Compound & Space group & System & Functional & Result \\
\hline
Ba$_{3}$In$_{5}$ & P6$_{3}$/mmc & neutral In-on-Ba antisite defect (18-fold site), 32 atoms/cell & r2SCAN+SOC & density of states N(E) averaged over approximately E$_{F}$ ± 0.4 eV 0.512 states/eV per atom \\
TiPtCu4 & F-43m & Ta substituting for Ti, 1 in 4 & WC & density of states N(E) averaged over approximately E$_{F}$ ± 0.4 eV 0.490 states/eV per atom \\
Pt4S4Se3Te & P3m1 & neutral H interstitial, 36-atom cell & optB88-vdW & density of states N(E) averaged over approximately E$_{F}$ ± 0.4 eV 0.245 states/eV per atom \\
Mg$_{2}$RuPt$_{9}$ & P4/mmm & neutral Mg monovacancy, 24 atoms/cell & HSE12s & density of states N(E) averaged over approximately E$_{F}$ ± 0.4 eV 0.628 states/eV per atom \\
MnCo$_{6}$P$_{4}$ & P$\bar{6}$m2 & neutral P monovacancy (6-fold site), 33 atoms/cell & PBEsol & density of states N(E) averaged over approximately E$_{F}$ ± 0.4 eV 0.663 states/eV per atom; spin polarization near the Fermi level -24.95 %; total spin magnetic moment of the cell 15.02 μ_B; max. atomic spin moment m$_{s}$ 3.621 μ_B \\
Cu2HgGeS2Te2 & Fmm2 & Mg substituting for Cu, 1 in 8 & vdW-DF-cx & density of states N(E) averaged over approximately E$_{F}$ ± 0.4 eV 0.155 states/eV per atom \\
ZrPtSe$_{2}$Te$_{2}$ & P3m1 & substitutional Sb impurity at the Se site (next to 3 Zr), 1 in every 8 substituted & r2SCAN+D3(BJ) & density of states N(E) averaged over approximately E$_{F}$ ± 0.4 eV 0.206 states/eV per atom \\
Y8Ge3PS4 & R-3m & neutral S-on-Ge antisite, 32-atom cell & HSE06 & density of states N(E) averaged over approximately E$_{F}$ ± 0.4 eV 0.202 states/eV per atom \\
Cr2Ru & Fd-3m & neutral Ru vacancy, 24-atom cell & WC & density of states N(E) averaged over approximately E$_{F}$ ± 0.4 eV 0.906 states/eV per atom \\
NiAs-type aluminum phosphide & - & neutral Al-on-P antisite defect, 72 atoms/cell & AM05 & density of states N(E) averaged over approximately E$_{F}$ ± 0.4 eV 0.151 states/eV per atom \\
SrRhCoSi2 & I-4m2 & Ni substituting for Si, 1 in 10 & r2SCAN+rVV10 & density of states N(E) averaged over approximately E$_{F}$ ± 0.4 eV 0.490 states/eV per atom \\
V$_{2}$Pt$_{9}$Ag & P4/mmm & substitutional Ir impurity at the Pt site (site 1 of 4), 1 in every 18 substituted & r2SCAN+rVV10 & density of states N(E) averaged over approximately E$_{F}$ ± 0.4 eV 0.875 states/eV per atom; spin polarization near the Fermi level 26.83 %; max. atomic spin moment m$_{s}$ 1.356 μ_B \\
LaZr$_{7}$Si$_{4}$ & Imma & dopants far apart & LDA & density of states N(E) averaged over approximately E$_{F}$ ± 0.4 eV 0.780 states/eV per atom \\
Pd$_{5}$Au$_{2}$Cu & I4/mmm & neutral Cu monovacancy, 32 atoms/cell & SOGGA & density of states N(E) averaged over approximately E$_{F}$ ± 0.4 eV 1.194 states/eV per atom \\
Ba$_{2}$Pt$_{4}$Ga$_{3}$Sb & C222 & - & r2SCAN+D3(BJ)-ATM & density of states N(E) averaged over approximately E$_{F}$ ± 0.4 eV 0.383 states/eV per atom \\
Ta3NbCo8Ga4 & Pm-3m & - & WC & density of states N(E) averaged over approximately E$_{F}$ ± 0.4 eV 0.505 states/eV per atom; spin polarization near the Fermi level 2.53 %; max. atomic spin moment m$_{s}$ 0.964 μ_B; MCA energy (positive for easy-axis anisotropy) 0.000 meV per atom; K$_{u}$ 0.000 MJ/m³; μ$_{orb}$ of the most magnetic element 0.053 μ_B \\
Zr$_{5}$InPb$_{3}$ & P6$_{3}$/mcm & substitutional Cd impurity at the In site, 1 in every 4 substituted & PBEsol & density of states N(E) averaged over approximately E$_{F}$ ± 0.4 eV 0.698 states/eV per atom \\
MnCo2Al & Fm-3m & Ti substituting for Mn, 1 in 8 & PBEsol & density of states N(E) averaged over approximately E$_{F}$ ± 0.4 eV 0.591 states/eV per atom; spin polarization near the Fermi level 72.10 %; total spin magnetic moment of the cell 29.03 μ_B; max. atomic spin moment m$_{s}$ 2.667 μ_B \\
NiGaSi$_{2}$O$_{6}$ & R3 & - & LDA & density of states N(E) averaged over approximately E$_{F}$ ± 0.4 eV 0.311 states/eV per atom; spin polarization near the Fermi level -78.92 %; max. atomic spin moment m$_{s}$ 1.127 μ_B \\
ordered Hf$_{0.5}$Ti$_{0.5}$Se$_{1.5}$Te$_{0.5}$ & Pm & - & vdW-DF3-opt2 & density of states N(E) averaged over approximately E$_{F}$ ± 0.4 eV 0.328 states/eV per atom \\
Ba$_{3}$Ti$_{4}$O$_{9}$ & R$\bar{3}$m & - & PBEsol & density of states N(E) averaged over approximately E$_{F}$ ± 0.4 eV 0.497 states/eV per atom; spin polarization near the Fermi level 6.66 %; max. atomic spin moment m$_{s}$ 0.286 μ_B \\
Mg$_{5}$Zn$_{2}$In & Fmmm & neutral interstitial O atom, 32 atoms/cell & LDA & density of states N(E) averaged over approximately E$_{F}$ ± 0.4 eV 0.359 states/eV per atom \\
CaLa13Zr2 & Amm2 & close pair & r²SCAN & density of states N(E) averaged over approximately E$_{F}$ ± 0.4 eV 1.451 states/eV per atom \\
Mo4As5P & Cm & - & r²SCAN & density of states N(E) averaged over approximately E$_{F}$ ± 0.4 eV 0.406 states/eV per atom; ΔE$_{mix}$ vs. C2/m Mo$_{2}$P$_{3}$ and C2/m Mo$_{2}$As$_{3}$ -1.978 meV per atom \\
HfZrTaTe$_{2}$Se$_{4}$ & Cm & - & r2SCAN+D3(BJ) & density of states N(E) averaged over approximately E$_{F}$ ± 0.4 eV 0.395 states/eV per atom; ΔE$_{mix}$ vs. Cm HfZrTaTe$_{6}$ and Cm HfZrTaSe$_{6}$ 15.85 meV per atom \\
Nb12Pd3In & Pmmm & neutral Nb vacancy (site 5 of 5), 32-atom cell & PBEsol & density of states N(E) averaged over approximately E$_{F}$ ± 0.4 eV 1.034 states/eV per atom \\
RuNi$_{4}$Al$_{5}$ & P4/mmm & substitutional Cd impurity at the Al site (site 3 of 3), 1 in every 20 substituted & vdW-DF2 & density of states N(E) averaged over approximately E$_{F}$ ± 0.4 eV 0.490 states/eV per atom \\
orthorhombic ZnCu2GeS2Te2 & Fmm2 & neutral Zn on the Te site, periodic cell with 32 atoms & WC & density of states N(E) averaged over approximately E$_{F}$ ± 0.4 eV 0.168 states/eV per atom \\
WTi2C2Si & P63/mmc & Ga substituting for Si, 1 in 8 & HSE06 & density of states N(E) averaged over approximately E$_{F}$ ± 0.4 eV 0.346 states/eV per atom \\
Ti6BP2 & P-62m & - & TM & density of states N(E) averaged over approximately E$_{F}$ ± 0.4 eV 0.461 states/eV per atom \\
Hf$_{2}$Ta$_{4}$NbC$_{7}$ & I4mm & substitutional B impurity at the C site (site 7 of 7), dopant: B, 14.3% & LDA & density of states N(E) averaged over approximately E$_{F}$ ± 0.4 eV 0.303 states/eV per atom \\
CaPd$_{4}$Ga$_{6}$ & P$\bar{6}$m2 & substitutional Ni impurity at the Pd site (9-fold site), 1 in every 12 substituted & HSE06 & density of states N(E) averaged over approximately E$_{F}$ ± 0.4 eV 0.293 states/eV per atom \\